{"formula": "CoFe", "sg": "C2/m", "measured": "CoFe (Pm-3m): ordered moment 2.9 μB (for Fe)", "xc": "r2SCAN", "density of states within about 0.4 eV of the Fermi level [states/eV per atom]": 0.503, "spin polarisation near the Fermi level [%]": -45.55, "largest spin moment on one atom [μB]": 2.964}